First-principles data

| Formula | Symmetry | Functional | Result |
|---|---|---|---|
| Ir7Cu | Fm-3m | GGA-PBEsol | polycrystalline shear modulus in the Voigt-Reuss-Hill approximation 186.3 GPa; Young's modulus (Voigt–Reuss–Hill average) 475.9 GPa; elastic constant C11 533.3 GPa; elastic constant C12 266.8 GPa; elastic constant C44 233.3 GPa; polycrystalline Poisson's ratio ν (Hill average) 0.277 |
| CaAgO2 | C2/m | BEEF-vdW | polycrystalline shear modulus in the Voigt-Reuss-Hill approximation 41.87 GPa; Young's modulus (Voigt–Reuss–Hill average) 108.2 GPa; maximum zone-centre vibrational frequency of the computational cell 429.5 cm^-1; polycrystalline Poisson's ratio ν (Hill average) 0.292; longitudinal acoustic velocity (polycrystalline average) 5.189 km/s; shear sound speed (polycrystalline) 2.810 km/s |